Simulation summary

DFT-r2SCAN predicts that NiPtSi2 [P2_1/m, No. 11] has a colour parameter L* of 73, a colour parameter a* of 0.00, a color parameter b* of -1 and a C* value in CIELAB color space of 1.
DFT-r2SCAN gives La2CoGe2 [C2/m, No. 12] a compression modulus of 67 GPa.